According to DFT (PBEsol), tetragonal BaTiO₃ (P4mm, tetragonal) (tetragonal perovskite structure, in shear on (010) along [001], other stresses relaxed) (remark: not checked against measurements; in r2SCAN the structure is unstable, or nearly so, even before it's strained; earlier instabilities weren't tested) has an engineering shear strain γ at the ideal shear strength of 14 %.
At the HSE06 on r²SCAN geometries level, the recoil ejection of SO from the surface of monolayer of MoS2, then modified (added O: 0.7 per nm²) (SO with 3 S-Mo bonds to the surface given a translational kick straight out along the normal, its S starting 1.47 Å under the highest atom, in a 1.40 nm² cell at 0 K) (remark: not checked against measurements) shows a frozen-fragment dissociation energy for loss of neutral SO of 3.66 eV.
According to r²SCAN+rVV10, the reaction Si-O + H2O → Si-OH + H-O of one molecule with one Si-O bond in x = 1.5 composition of a-SiOₓ modeled by Si₄₄O₆₆ (at one 1.65 Å bond picked for a low transition state, with the attacked Si bonded to 3 O and 1 Si, and the leaving O to 2 Si at an angle of 121° to the bond, in the product) (remark: the glass is a bond-switching model) has a QTAIM charge of the attacked Si center of 2.13 e, a net Bader charge on the departing O of -1.49 e, a Bader charge on the O atom of the molecule of -1.48 e and a Bader charge of the transferred hydrogen of 0.67 e.
According to transition-state theory on rev-vdW-DF2//r²SCAN+rVV10, the reaction C6H6N* + H2 → aniline + H* at a full inhibitor layer of aniline (bound by aniline → C6H6N* + ½ H2; 2.6 per nm²) on clean Mo(110) (supercell area 1.54 nm², p_gas = 10 Pa) (remark: r2SCAN+rVV10 missed its lab check on layers' densities and losses; a higher saddle may lie on the way) has an Ea(from adsorbed state, 250 °C) in the Arrhenius rate law of 1.15 eV, a common logarithm of the forward reaction rate coefficient (per second, from the adsorbed state) at 250 °C of -1.5, a log10 kr (reverse reaction, kr in s⁻¹) at 250 °C of 2.7 and a lg of the reactive collision probability at the surface at 250 °C of -19.4.
At the PBE0-D3(BJ) level, gaseous [GaF]2 shows a permanent electric dipole moment of 0.00 D, a highest occupied molecular orbital (HOMO) energy of -7.02 eV, a computed HOMO–LUMO gap of 5.69 eV, a zero-point vibrational energy of 9.5 kJ mol⁻¹, a S°_298 of 322 J/(mol K) and a harmonic frequency of the mode with the highest IR intensity of 370 1/cm.
At the DFT (PBEsol) level, ZrO₂ + 6.25 at.% Ti (cation basis), orthorhombic Pbca, antipolar (in-plane lattice fixed to the polar phase's (001) plane at -1% biaxial strain, most stable orientation of this phase, one Zr₃₀Ti₂O₆₄ special quasirandom structure) (remark: not checked against measurements) shows an energy relative to the polar orthorhombic Pca2_1 film of -13.9 meV per formula unit.
At the optB88-vdW//r²SCAN+rVV10 level, MoO2Cl2 adsorbed on a full inhibitor layer of HCOOH (bound by HCOOH + OH* → CHO2* + H2O; 4.5 per nm²), less one molecule per cell, on a-Al₂O₃ with an OH site density of 7.2 sites/nm² (1.11 nm² supercell) (remark: not checked against measurements; one patch of a glass that a learned potential made; the slab has a lower form) shows an adsorption energy for molecular (undissociated) adsorption, negative if favorable of -0.94 eV.
According to HSE06 on r²SCAN geometries, an O atom (bonded to 2 Ga and 1 Zn; 2.71 Å from the defect) at interstitial H (charge -1; as H on metal; nearest metals Ga at 1.6 Å, Ga at 2.1 Å, Ga at 3.0 Å, Ga at 3.1 Å and Zn at 3.3 Å) in amorphous Ga-Zn mixed oxide with a molar Ga-to-Zn ratio of 5:1 (remark: such values missed their lab check; a learned potential made the glass; usually not the lowest form at this charge; includes a lasting rearrangement of the glass) has a ¹⁷O quadrupole coupling constant (C_Q) of 4.85 MHz.
At the HSE06 ΔSCF on r²SCAN+rVV10 geometries level, an N atom (bonded to 2 C and Si, and to Hf of the surface) of intact adsorbed SiMe2(NMe2)2 on hydroxylated m-HfO₂(1̄11) slab with 2.3 singly coordinated and 2.3 bridge-bonded OH groups per nm² of surface (0.76 nm⁻² coverage) (remark: its lab check passed, but had no case like this) shows a N 1s core ionization energy (relative to the vacuum level of the surface with no adsorbate, calibrated using one experimental peak) of 404.15 eV.
At the DFT (r2SCAN) level, an O atom (bonded to 2 Ga and 1 Zn; to 1 In, 1 Ga and 1 Zn without the defect; 1.89 Å from the defect) at an O vacancy (charge +2; the missing O was bonded to 2 Ga and 1 Zn; nearest metals Ga at 2.2 Å, Zn at 2.3 Å, Ga at 2.6 Å, Zn at 3.0 Å and Ga at 3.3 Å) in low-density a-InGaZnO₄ model with ρ = 5.24 g·cm⁻³ (remark: such values missed their lab check; a learned potential made the glass; the structure isn't a minimum in HSE06; includes a lasting rearrangement of the glass) shows a ¹⁷O quadrupole coupling constant (C_Q) of 5.34 MHz and a η (EFG) of 0.49.
At the one-shot HSE06 on r²SCAN+rVV10 orbitals and geometries level, a β-Ga₂O₃(010) slab in vacuum (7 cation layers, bulk space group C2/m) (Miller indices referred to a 12.2 × 3.0 × 5.8 Å cell, clean surface) (remark: not checked against measurements; it may have no barrier to the lower form; only metastable) shows a surface energy per unit area (mean of both faces) of 1.54 J/m² and an energy relative to the bulk β (C2/m) phase of 474.5 meV per cation.
According to B2GP-PLYP-D3(BJ)//ωB97X-D3(BJ), gaseous Bi(OtBu) (name: (tert-butoxo)bismuth) (remark: not checked against measurements) has a VIE of 7.24 eV, an adiabatic ionization potential of 7.21 eV, a VEA of 0.97 eV, an EA (adiabatic) of 1.19 eV and a vertical photodetachment energy of the anion of 1.19 eV.
According to ωB97X-D3(BJ), gaseous Mo(OAc)3⁻ (quintet, anion of: tris(acetato)molybdenum) has a Hirshfeld atomic charge of Mo of 0.51 e, a least positive Hirshfeld charge on one acetato ligand of -0.54 e, a most positive Hirshfeld charge on one acetato ligand of -0.43 e, a net Hirshfeld spin population at the Mo site of 3.57, a lowest Hirshfeld spin population on one acetato ligand of 0.14 and a highest Hirshfeld spin population on one acetato ligand of 0.15.
According to transition-state theory on rev-vdW-DF2//r²SCAN+rVV10, the reaction O-H* + MoCl5 → O-MoCl4* + HCl at a full inhibitor layer of (3-aminopropyl)triethoxysilane (bound by APTES + H* → SiC7H18NO2* + C2H6O; 1.4 per nm²), less one molecule per cell, on a-SiO₂ with an OH site density of 4.1 sites/nm² (supercell area 1.45 nm², p_gas = 10 Pa) (remark: not checked against measurements; an unconfirmed saddle; one patch of a glass that a learned potential made; the slab has a lower form; with estimated vibrations) has an Ea(from adsorbed state, 400 °C) in the Arrhenius rate law of 1.03 eV, a common logarithm of the forward reaction rate coefficient (per second, from the adsorbed state) at 400 °C of 5.5, a log10 kr (reverse reaction, kr in s⁻¹) at 400 °C of 9.1 and a lg of the reactive collision probability at the surface at 400 °C of -3.0.
According to PBE0-D3(BJ), the gas-phase reaction Mo(OEt)5 → Mo(OH)(OEt)4 + C2H4 has a size of the imaginary frequency along the reaction coordinate at the transition state of 1192 1/cm, a TS C-H bond distance (cleaving bond) of 1.247 Å, a TS O-C bond distance (cleaving bond) of 2.183 Å and an internuclear distance of the partially formed O-H bond in the activated complex of 1.525 Å.
At the r²SCAN ΔSCF on r²SCAN+rVV10 geometries level, an Al atom (bonded to O and 2 C, and to N of the surface) of intact adsorbed AlMe2(OiPr) on bare TiN(100) surface (0.86 nm⁻² coverage) (remark: its lab check passed, but had no case like this; its calibration, in a metal, may not carry over; the hole is probably overscreened in this small cell) shows an Al 2p3/2 binding energy (referenced to the Fermi level, calibrated to one measured line) of 73.88 eV.